Calculated properties

Formula & Symmetry & Case & Method & Remark & Result \\
\hline
baddeleyite-type HfO$_2$ & - & F$_{O}$-Si$_{Hf}$, charge 0, spin 1/2, on the O site with 3 Hf at a mean 2.08 Å, about C1 symmetry, nucleus: O with 1 Si at 1.72 Å and 2 Hf at 2.12 to 2.13 Å, 1.72 Å from the atom with the most spin & hybrid DFT (HSE06) & the sign means little, as η is near 1 & C$_Q$(¹⁷O) -2.50 MHz; EFG asymmetry (V$_{xx}$ − V$_{yy}$)/V$_{zz}$ 0.92 \\
SiO2 on Si3N4 & - & Si atom (bonded to 3 O at 1.65 to 1.68 Å and 1 Si at 2.38 Å; 1.3 Å from the defect's centre; 1.5 Å into the amorphous SiO2 from the interface) at an O vacancy (charge -1; spin moment 1 μB; 0.4 Å into the amorphous SiO2 from the interface) in a stack & r2SCAN ΔSCF on HSE06 geometries & atoms' shifts narrowly missed their lab check; one small model of the interface; the mean of any spin-split line; the carrier is trapped on other atoms nearby; the frozen core made Si's shifts 12% too large in test molecules; includes this model's interface dipole & Si 2p core-level shift with respect to the mean binding energy in the interior of a-Si$_3$N$_4$ without the defect 0.34 eV \\
low-density a-InGaZnO$_4$ model with ρ = 5.53 g·cm⁻³ & - & O atom (bonded to 2 Ga and 1 Zn; 2.73 Å from the defect) at interstitial H (charge -1; as H on metal; nearest metals Ga at 1.5 Å, Ga at 2.7 Å, Ga at 2.8 Å, Ga at 3.2 Å and Zn at 3.3 Å) & LAK on r2SCAN geometries & such values missed their lab check; a learned potential made the glass; usually not the lowest form at this charge; includes a lasting rearrangement of the glass & C_Q(¹⁷O) 3.84 MHz \\
GaN (gallium nitride) & - & Fe$_{Ga}$-S$_{N}$, charge 0, spin 2, about Cs symmetry, nucleus: Ga with 4 N at 1.91 to 1.97 Å, 3.23 Å from the atom with the most spin, mean of 2 alike & r2SCAN on HSE06 geometries & the isotropic part lacks core polarization; in a test radical the isotropic part was over 25% off the all-electron value & Fermi contact term for ⁶⁹Ga 13.1 MHz; ⁶⁹Ga anisotropic hyperfine parameter b (A∥ = a + 2b) 0.89 MHz \\
Cl-passivated Ge(100)-(2×1), one Cl per dimer atom, with 6.3 O per nm² adsorbed & - & reaction O(g) → O(surface), 1.28 nm² supercell & rev-vdW-DF2//r2SCAN+rVV10 & r2SCAN+rVV10 missed its lab check on metals; a rebuilt layer, which a real surface needn't reach & mean ΔE$_{rxn}$ from zero up to this coverage -5.47 eV \\
gas-phase dissociation YCl2(NMe2) → YCl(NMe2) + Cl & - & - & PBE0-D3(BJ)//ωB97X-D3(BJ) & not checked against measurements & bond cleavage energy at 0 K 5.35 eV \\
hydroxylated α-Al$_2$O$_3$(0001) surface with 15.3 nm⁻² of bridging OH & - & reaction O-H* + O-Ta(NMe2)4* → (O)2Ta(NMe2)3* + HNMe2 (later ligand exchange; following O-H* + Ta(NMe2)5 → O-Ta(NMe2)4* + HNMe2; the grafted Ta is bonded to one O of the surface), cell area 1.37 nm² & r2SCAN+rVV10 & - & TS bond length of the new H-N bond 1.20 Å; TS bond length of the new Ta-O bond 2.56 Å; TS bond length of the scissile O-H bond 1.33 Å; TS bond length of the scissile Ta-N bond 2.32 Å; lower bound on the magnitude of the TS imaginary frequency 530 cm^-1 \\
beta-Si3N4 & P63/m & Sr on Si's site, charge -2, Sr relaxed off the site, like an interstitial beside a vacancy, no free-carrier scattering, averaged over directions & r2SCAN + T-matrix and Boltzmann transport & this method missed its lab check on dopants that give free carriers; the defect's scattering is probably a little low; this method makes the pure crystal's conductivity far too high; a defect's relative effect may be much too large & defect density threshold for 10% suppression of κ$_{ph}$ at T = 300 K 2.2e+18 per cm³; defect density threshold for 50% suppression of κ$_{ph}$ at T = 300 K 3.2e+19 per cm³ \\